First-principles data

At the RPBE//r2SCAN+rVV10 level, the reaction Si2H6(g) → SiH3* + SiH3* (dissociative adsorption; SiH3 goes to the Ga atom and SiH3 to the P atom) at the two atoms of one dimer (bare Ga and bare P) on clean GaP(001)-2×4 with mixed dimers (2.36 nm² cell) (remark: not checked against measurements) shows an adsorption energy before reaction (negative if bound) of 0.19 eV and a reaction energy (from the separated reactants to the product, at the best site found) of -0.65 eV.
According to RPBE ΔSCF on r2SCAN+rVV10 geometries, an O atom (in OS; bonded to S, and to Ti of the surface) of reacted SOCl2 (split into OS (on Ti) and 2 × Cl (on Ti)) on TiN(100) (clean surface) (adsorbed at a surface density of 0.86 × 10¹⁴ per cm²) (remark: not checked against measurements; other products may be lower) has a core-level O 1s binding-energy shift (relative to O bonded to S in gaseous SOCl2, after adding the adsorbate-free surface's work function) of -5.89 eV.
At the r2SCAN on r2SCAN+rVV10 geometries level, an F atom (bonded to Ga of the surface) of reacted SF6 (split into F3S (with no bond to the surface), F (on In), F (on As) and F (on Ga)) on In0.5Ga0.5As(110) (clean surface) (adsorbed at a surface density of 0.69 × 10¹⁴ per cm²) (remark: the alloy is an ordered stand-in; other products may be lower) shows a Bader charge of F (ground state) of -0.72 e, a Bader charge of F (with the core hole, counting its charge) of -0.03 e and an adsorbate's gain of Bader electrons with the core hole (which overstates the charge transfer) of 0.21.
According to HSE06 on r2SCAN geometries, InGaZnO4 in the R3m structure with 11.1% P occupancy of the Ga positions (dopant density 1.4×10²¹ cm⁻³) (Ga and Zn on separate crystal planes, periodically arranged neutral dopants, cell fixed to the undoped r2SCAN one, site point group m, spin-orbit interaction omitted) (remark: this method missed its lab check; another form is close in energy, and other methods may prefer it) has a calculated change in the band gap (undoped host with as many electrons in jellium) of -0.200 eV, a rise of the absorption edge (undoped host with as many electrons in jellium) of 1.808 eV, an optical effective mass (undoped host with as many electrons in jellium) of 0.593 m_e and a unscreened plasma energy (undoped host with as many electrons in jellium) of 2.52 eV.
According to HSE06 on r2SCAN geometries, a Ga atom (with a share of the trapped electrons; neighbours O at 1.90 and 1.90 Å; nearest metal Zn at 2.55 Å; 2.42 Å from the defect) at an O vacancy holding one H (charge -1; as H on metal; the missing O was bonded to 2 In and 1 Ga; nearest metals In at 1.9 Å, In at 2.1 Å, Ga at 2.4 Å, Ga at 3.3 Å and Ga at 3.4 Å) in amorphous oxide with a metal composition of In:Ga:Zn = 3:2:1 (remark: such values missed their lab check; a learned potential made the glass; it may ionize in a larger cell; metals trap two of the electrons, and in HSE06 such forms are almost never as stable as charge +1) has a quadrupole coupling C_Q of ⁷¹Ga of 49.0 MHz and a field-gradient asymmetry η of 0.50.
According to HSE06-D3(BJ)//r2SCAN+rVV10 with a ωB97M-V cluster correction, the reaction O-H* + Si2Cl6 + NH3 → O-Si(SiCl3)Cl2* + NH3·HCl (first ligand exchange; SiCl3 = trichlorosilyl) on SiO2(101) (α-cristobalite, 4.9 single silanols/nm²) (lateral cell size 1.63 nm²) (remark: r2SCAN+rVV10 missed its lab check on barriers; the saddle covers only part of the step) has an activation barrier (from the adsorbed state) of 0.34 eV and a transition-state energy (relative to the separated reactants) of -1.07 eV.
According to r2SCAN ΔSCF on r2SCAN+rVV10 geometries, a C atom (in C4H12N2Sn; bonded to 3 H and N; C-N 1.47 Å; one of 2 alike) of reacted Sn(NMe2)4 (split into C4H12N2Sn (on Al and N), C2H6N (on Al and N) and C2H6N (on Al)) on AlN(10-10) (clean surface) (adsorbed at a surface density of 0.59 × 10¹⁴ per cm²) (remark: not checked against measurements; other products may be lower) has a core-level C 1s binding-energy shift (relative to C bonded to 3 H and N in gaseous Sn(NMe2)4) of -0.67 eV, an initial-state part of the C 1s shift (relative to C bonded to 3 H and N in gaseous Sn(NMe2)4) of 0.52 eV and a final-state (screening) part of the C 1s shift (relative to C bonded to 3 H and N in gaseous Sn(NMe2)4) of -1.19 eV.
According to PBEsol ΔSCF on r2SCAN+rVV10 geometries, a surface Al atom (bonded to 8 Al, and to F of the adsorbate; 0.3 Å above the adsorbate-free surface's top heavy atom; one of 2 alike) beside reacted MoF6 (split into F4Mo (on Al) and 2 × F (on Al)) on clean Al(111) (adsorbed at a surface density of 0.91 × 10¹⁴ per cm²) (remark: its lab check passed, but had no case like this; other products may be lower) has a core-level Al 2p3/2 binding energy (from the Fermi level, calibrated to one measured line) of 72.88 eV and a core-level Al 2p3/2 binding-energy shift (relative to the substrate's own line) of 0.23 eV.
According to ωB97M-V//r2SCAN+rVV10, the reaction (O)2Zr(NEtMe)2* + H2O → (O)2Zr(NEtMe)(OH)* + HNEtMe (co-reactant's ligand exchange; following O-H* + Zr(NEtMe)4 → O-Zr(NEtMe)3* + HNEtMe and then O-H* + O-Zr(NEtMe)3* → (O)2Zr(NEtMe)2* + HNEtMe; the grafted Zr is bonded to four O of the surface) on hydroxylated monoclinic ZrO2(-111) with 4.5 bridging OH/nm² (lateral cell area of 1.33 nm²) (remark: r2SCAN+rVV10 missed its lab check on barriers; the path ends above the lowest product, and the step's own rise may be far lower; the reference surface relaxed to a lower form) has an overall barrier (largest rise from any state to a later one, desorption included) of 2.29 eV.
At the HSE06 ΔSCF on r2SCAN+rVV10 geometries level, a surface O atom (bonded to O and 3 Hf; 2.5 Å below the adsorbate-free surface's top heavy atom; one of 2 alike) beside reacted XeF2 (split into Xe (with no bond to the surface) and 2 × F (on Hf)) on hydroxylated monoclinic HfO2(-111), with 2.3 terminal OH, 2.3 bridging OH and 2.3 H2O per nm² (coverage 0.76 per nm²) (remark: its lab check passed, but had no case like this; other products may be lower; less sure, as electrons probably drifted into a level that the hole pulls down) shows a core-level O 1s binding energy (from the vacuum level of the adsorbate-free surface, calibrated to one measured line) of 537.34 eV and a core-level O 1s binding-energy shift (relative to the substrate's own line) of 2.62 eV.
At the DD-r2SCAN level, substitutional arsenic on the silicon site complexed with interstitial hydrogen in 4H-silicon carbide (P63mc) (quasi-cubic (k) Si site, total magnetic moment 1 μB for q = +1 and 0 μB for q = 0, metastable configuration for q = 0) (remark: one charge is never the lowest (negative U); such values missed their lab check) shows an emission width at 0 K (electron capture at charge +1) of 0.44 eV and an emission width at 0 K (hole capture at charge 0) of 0.44 eV.
According to RPBE//r2SCAN+rVV10, the reaction MnI* + Cl* + HI(g) → MnI2* + HCl(g) at a top Mn atom (originally bonded to 5 Cl) on MnCl2(10-14) (1.58 nm² cell) (remark: not checked against measurements) has a reaction energy of the ligand's uptake of 0.03 eV.
According to r2SCAN with HSE06 band edges, substitutional iron on the niobium site in B-niobium pentoxide (C2/c) (remark: a charge may not be stable; this method missed its lab check on levels) has a zero phonon line (electron capture at charge 0) of 2.29 eV, a relaxation energy (electron capture at charge 0) of 0.93 eV, a mean phonon energy (electron capture at charge 0) of 83 meV, a lower bound on the Huang Rhys factor (electron capture at charge 0) of 11.2, a classical barrier to nonradiative capture (electron capture at charge 0) of 0.50 eV and an emission width at 300 K (electron capture at charge 0) of 0.68 eV.
At the ωB97M-V//ωB97X-D3(BJ) level, the vapor-phase conversion of Ir(CH2CHCH2)(CO)2 into IrH(CH2CHCH2)(CH3)(CO)2 via CH4 oxidative addition (remark: this method missed its lab check on activation energies) shows an activation enthalpy at 298 K (from separated reactants, singlet path) of 126.4 kJ/mol.
According to RPBE on r2SCAN geometries, Si substituting for Ir in amorphous Ir45Ta55 (sample mean, one value per site) (remark: not checked against measurements; a learned potential made the glass; only 1 site gave a value; sites were chosen for an easy hop of the host's atom) has a binding energy to a neighbouring Ir vacancy (positive if they attract) of 0.18 eV and a barrier to hop into a neighbouring Ir vacancy of 0.98 eV.
According to DD-r2SCAN, substitutional nickel on the aluminum site in alpha-alumina (R-3c) (N↑ − N↓ equivalent to 0 μB at q = +1 and 1 μB at q = 0) (remark: a lower electronic state was found; such barriers missed their lab check, and real ones can be far lower) has a classical capture barrier from the configuration-coordinate curves (hole capture at charge 0) of 0.09 eV and a Marcus capture barrier (hole capture at charge 0) of 0.07 eV.
At the DFT (r2SCAN) level, the recoil ejection of S from the surface of bare zinc-blende ZnS(110) (1.22 nm² slab at 0 K, S launched along the outward normal from 2.05 Å below the top atom, 4 bonds to substrate Zn) (remark: not checked against measurements) shows a frozen-atom removal energy (to take neutral S far away with every atom frozen) of 7.34 eV.
At the rev-vdW-DF2 level, gaseous Cd(C6H16N2)(hfac)2 (C6H16N2 has SMILES CCN(CC)CCN) (from the crystal with space group Pbca, 8 formula units per primitive cell, an ordered model of a disordered crystal) shows a dipole moment of 9.25 D, a mean Cd-O bond length of 2.296 Å and a mean Cd-N bond length of 2.388 Å.
According to DFT (r2SCAN), an ordered alloy with Ti on 1 of 16 Ru sites in Ru (P63/mmc) (neutral Ru15Ti cell of symmetry P-6m2, in tension along [0001], other stresses relaxed) (remark: run without spin, though a magnetic state lies lower at the highest stress) has a volume change (at 1% tensile strain) of 0.5 %, a volume change (at 2.5% tensile strain) of 1.4 %, a volume change (at 5% tensile strain) of 2.8 %, a volume change (at 7.5% tensile strain) of 4.4 %, a volume change (at 10% tensile strain) of 5.9 % and a volume change (at 12.5% tensile strain) of 7.3 %.
According to r2SCAN+rVV10//rev-vdW-DF2, the reaction Si2Cl6* → SiCl2SiCl3* + Cl* on Ni/Si-terminated NiSi(111) precovered with 1.7 CH2CHCH2 per nm² (1.16 nm² cell) (remark: the same calculation in rev-vdW-DF2 missed its lab check on clean surfaces' barriers) has an activation barrier from the adsorbed reactant of 0.72 eV, an energy of the transition state relative to the gas-phase reactant of 0.06 eV and an energy of the transition state less that on the clean surface, both relative to the gas of 0.11 eV.
According to HSE06+rVV10 on r2SCAN+rVV10 geometries, lone gallium atom on a free-standing one-layer 1T-HfSe2 membrane with two Se vacancies, one in each face and as near each other as possible (remark: the same calculation in r2SCAN+rVV10 missed its lab check; may not be converged; the empty opening is metastable) has an energy relative to the free atom (at the transition state for passing through) of -2.56 eV and an energy relative to an adatom on the pristine sheet (at the transition state for passing through) of -0.36 eV.
According to hybrid DFT (HSE06), a silicon monovacancy near the interface of SiO2 with the (111) face of silicon (depth 1.5 Å in Si (interface 2), site coordinated by 4 Si) (remark: one site in one model; includes a wider rearrangement of the stack; the carrier is trapped on other atoms nearby; this method missed its lab check) has a transition level above valence band of Si (0/-1) of 1.06 eV, a transition level below conduction band of Si (0/-1) of 0.06 eV, a transition level above valence band of amorphous SiO2 (0/-1) of 4.71 eV and a transition level below conduction band of amorphous SiO2 (0/-1) of 2.76 eV.
According to harmonic transition-state theory on RPBE//rev-vdW-DF2, the reaction CH2C* → CHC* + H* on Al/Cu-terminated θ-CuAl2(101) (remark: the surface itself rearranges) has a log10 of the forward rate constant in s⁻¹ (200 °C) of 0.3, a log10 of the forward rate constant in s⁻¹ (300 °C) of 2.5 and a log10 of the forward rate constant in s⁻¹ (400 °C) of 4.1.
At the HSE06 ΔSCF level, a Si atom (bonded to 3 O at 1.60 to 1.66 Å and 1 N at 1.78 Å; 2.4 Å from the defect's centre; 1.1 Å into the amorphous SiO2 from the interface at the N face (000-1) of GaN) at an O vacancy (charge +2; 1.3 Å into the amorphous SiO2 from the interface at the N face (000-1) of GaN) in a stack of GaN/SiO2 heterostructure formed on the polar surfaces of GaN (remark: atoms' shifts narrowly missed their lab check; one small model of the interface; includes a wider rearrangement of the stack; the frozen core made Si's shifts 12% too large in test molecules) shows a core-level Si 2p binding-energy shift (relative to the same atom without the defect) of 1.83 eV.